PBEsol run on rhombohedral Sn2NO (R-3m) finished: average DOS within approximately ±0.2 eV of the Fermi level = 0.448 states/eV per atom, Fermi velocity averaged over the Fermi surface = 6.528 10⁵ m/s
PBE+D3(BJ) run on cubic KP2 (Fd-3m) (remark: doubtful) finished: average DOS within approximately ±0.2 eV of the Fermi level = 0.804 states/eV per atom
PBEsol run on tetragonal Al5CuMoW (P4/mmm), +0.8% biaxial strain in the (001) plane (remark: doubtful) finished: average DOS within approximately ±0.2 eV of the Fermi level = 0.133 states/eV per atom
MS2 run on cubic indium (Im-3m), +1% uniaxial strain along [111] finished: average DOS within approximately ±0.2 eV of the Fermi level = 0.448 states/eV per atom, Fermi velocity averaged over the Fermi surface = 15.76 10⁵ m/s, total energy per atom referenced to zero strain = 0.397 meV/atom, uniaxial stress σ (positive in tension) = 0.383 GPa
r2SCAN run on TaNbAsP (Imm2), -1.5% biaxial strain in the (001) plane (remark: doubtful: the average over energy may be far from the value at the Fermi level itself, and can even change the other way) finished: average DOS within approximately ±0.2 eV of the Fermi level = 0.143 states/eV per atom
PBEsol run on tetragonal Co6PtFe (P4/mmm), +5.4% shear strain between [001] and [100] finished: average DOS within approximately ±0.2 eV of the Fermi level = 1.184 states/eV per atom, degree of spin polarisation around E_F = -60.18 %, maximum atom-resolved spin moment = 2.536 Bohr magnetons, total energy per atom referenced to zero strain = 15.05 meV/atom, shear stress = 7.946 GPa
PBEsol run on rhombohedral RuCo3GeSi3 (R3) finished: average DOS within approximately ±0.2 eV of the Fermi level = 0.598 states/eV per atom, degree of spin polarisation around E_F = -47.24 %, maximum atom-resolved spin moment = 0.291 Bohr magnetons
PBEsol run on monoclinic Re2NbHf (C2/m) finished: average DOS within approximately ±0.2 eV of the Fermi level = 0.533 states/eV per atom, Fermi velocity averaged over the Fermi surface = 6.060 10⁵ m/s
PBEsol run on tetragonal divanadium nitride (I4_1/amd) finished: average DOS within approximately ±0.2 eV of the Fermi level = 0.883 states/eV per atom
SCAN run on hexagonal WPCl (P-6m2) finished: average DOS within approximately ±0.2 eV of the Fermi level = 0.605 states/eV per atom
r2SCAN run on cubic potassium hexachlorotungstate(IV) (Fm-3m), -0.5% biaxial strain in the (001) plane finished: average DOS within approximately ±0.2 eV of the Fermi level = 1.144 states/eV per atom, total energy per atom referenced to zero strain = 0.168 meV/atom, average in-plane stress (tensile positive) = -0.132 GPa
MS2 run on GaBNSb (P-6m2) (remark: doubtful) finished: average DOS within approximately ±0.2 eV of the Fermi level = 0.028 states/eV per atom
PBEsol run on monoclinic NiPt2IrSi4 (Pm), +1% biaxial strain in the (010) plane finished: average DOS within approximately ±0.2 eV of the Fermi level = 0.245 states/eV per atom, total energy per atom referenced to zero strain = 2.180 meV/atom, average in-plane stress (tensile positive) = 2.258 GPa
TPSS run on Ni5PdGe2Si (Amm2), at 3 GPa finished: average DOS within approximately ±0.2 eV of the Fermi level = 0.272 states/eV per atom
MS2 run on alpha-zirconium finished: average DOS within approximately ±0.2 eV of the Fermi level = 0.952 states/eV per atom
PBEsol run on monoclinic Si2CGe (Cm) finished: average DOS within approximately ±0.2 eV of the Fermi level = 0.126 states/eV per atom
LDA run on monoclinic Mo3TaN4 (P2/m), +1.5% uniaxial strain along [001] finished: average DOS within approximately ±0.2 eV of the Fermi level = 0.498 states/eV per atom
PW91 run on Nb3Sn (Pm-3m) finished: average DOS within approximately ±0.2 eV of the Fermi level = 1.041 states/eV per atom
optB88-vdW run on rhombohedral V3Hf2N5 (R-3m) finished: average DOS within approximately ±0.2 eV of the Fermi level = 0.686 states/eV per atom
rSCAN run on tetragonal AgInCu (I4mm) finished: average DOS within approximately ±0.2 eV of the Fermi level = 0.248 states/eV per atom
vdW-DF2 run on orthorhombic PdPt3Mo2 (Pmm2) finished: average DOS within approximately ±0.2 eV of the Fermi level = 0.760 states/eV per atom
r2SCAN run on tetragonal Ni2Fe (I4/mmm), +2.4% biaxial strain in the (001) plane finished: average DOS within approximately ±0.2 eV of the Fermi level = 0.664 states/eV per atom, Fermi velocity averaged over the Fermi surface = 4.492 10⁵ m/s, degree of spin polarisation around E_F = -57.45 %, maximum atom-resolved spin moment = 3.007 Bohr magnetons, total energy per atom referenced to zero strain = 10.03 meV/atom, average in-plane stress (tensile positive) = 5.599 GPa
PBE run on L12 NiPt3 (Pm-3m) (remark: not the ground state) finished: average DOS within approximately ±0.2 eV of the Fermi level = 1.650 states/eV per atom, degree of spin polarisation around E_F = -44.31 %, Hill-averaged shear modulus G_H = 83.14 GPa, Hill Young's modulus E_H = 222.9 GPa, elastic tensor component C11 = 316.2 GPa, elastic tensor component C12 = 191.4 GPa
LDA (VWN) run on monoclinic InVAs (C2) finished: average DOS within approximately ±0.2 eV of the Fermi level = 0.629 states/eV per atom
PBEsol run on AuCuSn8 (C222), +2% uniaxial strain along [100], other dimensions held (remark: doubtful) finished: average DOS within approximately ±0.2 eV of the Fermi level = 0.475 states/eV per atom
LDA run on monoclinic Al3CuAg (P2/m) finished: average DOS within approximately ±0.2 eV of the Fermi level = 0.273 states/eV per atom
PBE run on L12 Pt3Fe (remark: not the ground state) finished: average DOS within approximately ±0.2 eV of the Fermi level = 1.063 states/eV per atom, Fermi velocity averaged over the Fermi surface = 3.030 10⁵ m/s, degree of spin polarisation around E_F = -37.51 %, maximum atom-resolved spin moment = 3.183 Bohr magnetons; vs measured: ordered moment = 3.3 μB (Cu3Au type, for Fe, 0 K, saturation moment)
r2SCAN run on gallium-I, -0.8% uniaxial strain along [010] finished: average DOS within approximately ±0.2 eV of the Fermi level = 0.191 states/eV per atom
r2SCAN run on hexagonal MnPbS3 (P6_3mc) (remark: doubtful) finished: average DOS within approximately ±0.2 eV of the Fermi level = 0.119 states/eV per atom, degree of spin polarisation around E_F = 21.73 %
rev-vdW-DF2 run on hexagonal Zn2Th (P6/mmm), +3.6% shear strain between [1-100] and [11-20] finished: average DOS within approximately ±0.2 eV of the Fermi level = 1.095 states/eV per atom, Fermi velocity averaged over the Fermi surface = 3.302 10⁵ m/s
r2SCAN run on monoclinic TaNbO4 (Cm) finished: average DOS within approximately ±0.2 eV of the Fermi level = 0.506 states/eV per atom
LDA run on Hf9Nb (P-6m2), at 10 GPa finished: average DOS within approximately ±0.2 eV of the Fermi level = 0.956 states/eV per atom